PBE+U run on monoclinic RbCd3CoF9 (Cc, monoclinic) finished: volume = 19.0 Å³/atom